First-principles data

* LaRh3 (R-3m, No. 166), r2SCAN structure: LAK G/A (ballistic) across (0001) 0.530 ×10¹⁵ S/m², G/A (ballistic) across (10-10) 0.633 ×10¹⁵ S/m², G/A (ballistic) across (11-20) 0.650 ×10¹⁵ S/m², G/A (ballistic) across (10-11) 0.629 ×10¹⁵ S/m²
* CHC adsorbed on Al-terminated θ-CuAl2(001), 1.46 nm² cell: r2SCAN+rVV10//rev-vdW-DF2 (remark: not checked against measurements) integral formation energy per adsorbate at 0.7 nm⁻², CH4(g)/H2(g) references 3.79 eV
* HfF4(100) + 1 HfF4 unit, ligand transfer F* + AlCl(CH3)2 → CH3* + AlFCl(CH3), which hands CH3 to the added Hf atom (originally bonded to 6 F), 1.52 nm² cell: r2SCAN+rVV10 bond length of the newly formed C–Hf bond in the product state 2.16 angstrom
* the gas-phase dissociation ZnEtI → ZnI + C2H5: ωB97M-V//ωB97X-D3(BJ) (remark: not checked against measurements) 0 K bond dissociation energy 2.81 eV
* a shorted capacitor of wurtzite AlN (0001) between Pt(111) electrodes, 12 cation planes thick, fcc Pt strained to fit the film, abrupt single-domain model: TASK on r2SCAN+rVV10 geometries (remark: the same calculation in r2SCAN+rVV10 missed its lab check; an electrode reconstructed; includes any change in the interface's bonding) ΔΦB for electrons (P away from electrode − P toward electrode) 0.06 eV
* the gas-phase dissociation Si(OH)(OtBu)2 → Si(OtBu)2 + OH: PBE0-D3(BJ)//ωB97X-D3(BJ) (remark: not checked against measurements) 0 K bond dissociation energy 3.48 eV
* clean amorphous InGaZnO4 surface after O-to-S exchange at 1.7 sites per nm², reaction O(surface) + H2S(g) → S(surface) + H2O(g), 1.16 nm² cell: rev-vdW-DF2//r2SCAN+rVV10 (remark: not checked against measurements; one patch of a glass that a learned potential made) ΔEr averaged over coverage from 0 to this value -1.32 eV, average reaction energy from 0.9 per nm² to this coverage -1.26 eV
* amorphous gallium zinc oxide with an atomic Ga:Zn ratio of 1:5, O atom (bonded to 1 Ga and 3 Zn at 1.89 to 2.08 Å), defect-free, quenched sample 2: HSE06 on r2SCAN geometries (remark: such values missed their lab check; a learned potential made the glass) ¹⁷O quadrupole coupling constant (C_Q) -2.30 MHz
* wurtzite zinc oxide (P6_3mc, No. 186), S_O-Sn_Zn pair, charge +2, atom: S with 3 Zn at 2.28 to 2.29 Å and 1 Sn at 2.41 Å, part of the defect: r²SCAN ground-state Bader charge of S -0.94 e
* La3Pt2 (R-3, No. 148), r2SCAN structure: r2SCAN + Boltzmann transport with a constant relaxation time (remark: this method missed its lab check on Hall coefficients for a constant mean free path; the mean Hall coefficient's sign depends on the scattering that is assumed) ordinary low-field Hall coefficient RH for B ∥ a at 295 K (negative for electrons) 0.113 ×10⁻¹⁰ m³/C, low-field ordinary Hall coefficient RH at 295 K for B ∥ c 5.54 ×10⁻¹⁰ m³/C, directionally averaged low-field Hall coefficient R0 at T = 295 K 1.92 ×10⁻¹⁰ m³/C
* aluminum (Al) (Fm-3m, No. 225), cleavage through a sheet of interstitial H in the (111) plane, 29.04 H per nm² or 2 per primitive cell of the plane, neutral cell, cut between atomic planes 2.30 Å apart: r²SCAN (remark: not checked against measurements; the guests by themselves already part the crystal) relaxed cleavage energy (sum over both faces) -0.485 J/m^2
* C15 ZrMo2: HSE (remark: not checked against measurements) total Fermi surface area, summed over both spins 23.7 Å⁻², average carrier speed at the Fermi level 7.39 ×10⁵ m/s, N(EF) 0.407 states/(eV atom)
* loss of neutral PF3 from gas-phase Cr(PF3)⁻ to give Cr⁻: ωB97M-V//ωB97X-D3(BJ) (remark: not checked against measurements) energy of dissociation at 0 K 0.23 eV
* β-Si3N4(0001) with 6.0 F and 6.0 NH per nm², recoil ejection of SiF from the surface, kick along the outward normal to the group SiF as a whole, which has 3 Si-N bonds to the surface and whose Si lies 1.28 Å below the highest atom, 1.50 nm² cell at 0 K, one trajectory after a recoil of 21.86 eV: r2SCAN molecular dynamics SiF displacement along the outward normal at t = 76.17 fs 3.52 angstrom, SiF displacement along the outward normal at t = 119.61 fs 4.00 angstrom
* a-SiO2 with an OH site density of 4.1 sites/nm², reaction O-H* + SiH3(NiPr2) → O-SiH3* + HNiPr2 (SiH3(NiPr2) = (diisopropylamino)silane), 1.45 nm² cell, gas at 10 Pa: transition-state theory on optB88-vdW//r2SCAN+rVV10 (remark: r2SCAN+rVV10 missed its lab check on sticking probabilities; one patch of a glass that a learned potential made; the reference surface relaxed to a lower form; the slab has a lower form) Arrhenius activation energy of the surface reaction starting from the adsorbed state at 250 °C 0.38 eV, log10(k/s⁻¹) from the adsorbed state at 250 °C 8.9, log10 of the rate constant of the reverse reaction in s⁻¹ at 250 °C 8.4, lg of the reactive collision probability at the surface at 250 °C 0.0
* gaseous C7H6 (SMILES [CH]c1ccccc1): ωB97M-V//ωB97X-D3(BJ) (remark: not checked against measurements; a ground state's spin is unsure) IP_ad 7.38 eV
* gas-phase cleavage of the parent ion MoClI⁺ into the fragment ion MoI⁺ and atomic Cl: ωB97M-V//ωB97X-D3(BJ) (remark: not checked against measurements) energy of dissociation at 0 K 3.20 eV
* regular Al-O bond near the interface of Al2O3 on Ga-terminated GaAs(001), 1.2 Å into the amorphous Al2O3 from interface 1, the upper cation-terminated (001) face of GaAs against Al2O3, total charge 0, reaction: Al-O + H2O → Al-OH + H-O: RPBE (remark: one path at one site in one model; not checked against measurements) initial-state energy on the reaction path, measured from the bare neutral site and isolated H2O 0.18 eV, ΔETS vs. neutral site + H2O(g) 1.16 eV, relative energy of the final state (zero: separated neutral site and H2O gas molecule) 1.07 eV
* gas-phase reaction ZnEt2(OH2) → ZnEt2 + H2O: CCSD(T)//PBE0-D3(BJ) (remark: not checked against measurements) DH_298 (bond dissociation enthalpy) 22.0 kJ/mol
* a-Al2O3 with an OH site density of 7.2 sites/nm², reaction [C6H6N]* + MoCl5 → Cl* + [C6H6N]MoCl4 at a full inhibitor layer of aniline (bound by aniline + OH* → C6H6N* + H2O; 4.5 per nm²), less one molecule per cell,, 1.11 nm² cell: r2SCAN+rVV10 (remark: not checked against measurements; one patch of a glass that a learned potential made; the slab has a lower form) overall reaction energy, separated reactants to separated products -0.58 eV
* low-k organosilicate glass (SiCOH) with a 2:3 CH3:Si ratio (Si27C18O45H54 supercell), reaction Si-CH3 + H2S → Si-SH + CH4 of one molecule with one Si-CH3 bond, at one 1.85 Å bond picked as typical, with the attacked Si bonded to 3 O and 1 C, and the leaving C to 3 H and 1 Si at angles of 108°, 112° and 113° to the bond, with the molecule beside it, before it reacts: r2SCAN+rVV10 (remark: the glass is a bond-switching model) distance between the attacked Si and the leaving C 1.85 angstrom, interatomic distance from the attacked Si center to the S of the reacting molecule 4.16 angstrom, internuclear distance r from the transferred H to the S of the attacking molecule 1.34 angstrom, C(leaving)–H(transferred) distance 2.78 angstrom
* CuAu-I Ga0.5Al0.5As, O_i defect, an ordered alloy: r2SCAN with HSE06 band edges (remark: a lower state may be missing) E(0/−2) - E_VBM 1.10 eV, E_CBM - E(0/−2) 0.75 eV
* Ni at the Σ3 (111)[1-10] symmetric tilt grain boundary in fcc Cu, most stable site, one solute atom per 0.66 nm²: r²SCAN distance between the nickel solute and its closest copper neighbor 2.51 angstrom, Q_Bader(Ni solute) -0.08 e, Voronoi polyhedral volume of the Ni solute atom 11.3 Å3
* CO adsorption on Ru/Si-terminated CsCl-type RuSi(110): detailed balance with unit sticking on r2SCAN+rVV10//rev-vdW-DF2 (remark: the same calculation in rev-vdW-DF2 missed its lab check on binding energies) common logarithm of the desorption rate coefficient k_des in s⁻¹ at 200 °C -3.4, common logarithm of the desorption rate coefficient k_des in s⁻¹ at 300 °C -0.1, common logarithm of the desorption rate coefficient k_des in s⁻¹ at 400 °C 2.2
* B at the (11-24)[1-100] symmetric tilt grain boundary in hcp Ru, one solute atom per 0.65 nm²: RPBE (remark: the same calculation in r2SCAN missed its lab check) segregation energy at the most stable site, relative to an interstitial site in bulk Ru (negative = favorable segregation) -2.11 eV
* beryllium selenide (BeSe) (F-43m, No. 216), inclusion of four hexagonally stacked layers on (111), both faces together, repeated every 57 Å: HSE06 on r2SCAN geometries (remark: not checked against measurements; a shift away from the gap comes only from the repetition) calculated narrowing of the energy gap Eg 0.003 eV, valence band edge shift with respect to the perfect crystal 0.041 eV, conduction band offset relative to the perfect crystal (positive upward) 0.038 eV
* Mo(110)-(2×1) with 0.5 ML of O in threefold hollow sites, N atom (bonded to 3 H, and to Mo of the surface) of intact adsorbed NH3, coverage 0.89 per nm²: RPBE ΔSCF on r2SCAN+rVV10 geometries (remark: not checked against measurements) nitrogen 1s core-electron binding energy shift (ΔCEBE) from N bonded to 3 H in gaseous NH3, after addition of the work function of the surface without adsorbate -0.33 eV
* dissociative electron capture by gaseous AlF2I to give AlF2⁻ and atomic iodine: PBE0-D3(BJ)//ωB97X-D3(BJ) (remark: not checked against measurements) 0 K thermochemical threshold energy 1.51 eV
* Si in place of one Ir atom in the top plane of the stepped Ir(211) surface: r2SCAN+rVV10 on rescaled rev-vdW-DF2 geometries (remark: the same calculation in rev-vdW-DF2 missed its lab check on pure metals) substitution energy of Si for Ir relative to bulk Si and bulk Ir -2.05 eV, energy of the impurity at this site relative to the same kind of site 4.6 Å deep (negative means more stable here) -1.76 eV
* otherwise hydrogen-covered 4H-SiC(0001), reaction BH2* → BH* + H* (decomposition of an adsorbed fragment; the group's H moves to a surface Si atom that is two bonds from its site) at two neighbouring top atoms (Si-BH2 and bare Si), 0.98 nm² cell: ωB97M-V//r2SCAN+rVV10 (remark: r2SCAN+rVV10 missed its lab check on barriers) activation energy barrier (Ea) 0.66 eV, reverse reaction barrier 0.26 eV
* α-AlF3(01-12) at its fivefold site, ligand transfer F* + TiCl4 → Cl* + TiFCl3, which hands Cl to a top Al atom (originally bonded to 5 F), 1.92 nm² cell: RPBE//r2SCAN+rVV10 (remark: r2SCAN+rVV10 missed its lab check on barriers; a higher saddle may lie on the way; a lower path may exist; the saddle may be that of another motion) Ea from the adsorbed state 0.85 eV, saddle-point energy relative to the separated reactants 0.92 eV, reverse barrier from the adsorbed products -0.30 eV
* amorphous indium gallium zinc oxide with an atomic ratio of In:Ga:Zn = 1:1:4, Zn atom (neighbours O at 2.00, 2.00, 2.03 and 2.05 Å; H at 1.76 Å; nearest metal Zn at 2.99 Å; 1.76 Å from the defect) at interstitial H (charge 0; as H on metal; nearest metals Zn at 1.8 Å, Zn at 1.9 Å, Zn at 2.9 Å, Zn at 2.9 Å and Ga at 3.2 Å): r²SCAN (remark: a learned potential made the glass; this form is never the stable one in HSE06) l = 0 component of the spin population in the atom's PAW augmentation sphere -0.011 electrons, p contribution to the atom's net spin in its projector augmented-wave (PAW) sphere -0.001 electrons, local d spin magnetization in the PAW sphere 0.065 electrons